DFT results

[LDA] VFeIrNi in Pmmm, -1% biaxial strain in the (001) plane (remark: doubtful): density of states within about 0.2 eV of the Fermi energy = 0.734 states/eV per atom, average electron speed at the Fermi level = 2.994 10⁵ m/s, spin polarization around the Fermi energy = -23.58 %, maximum local spin moment = 1.716 Bohr magnetons
[HISS] LuNiZn4 in F-43m: density of states within about 0.2 eV of the Fermi energy = 0.471 states/eV per atom